Computed values

Zr$_3$Si$_2$ [P4/mbm, #127] (species: O2) was studied in r²SCAN, where its energy given off on taking up O2 equals 10.51 eV per molecule and its mass that the first step takes up as O2 equals 9.7 %.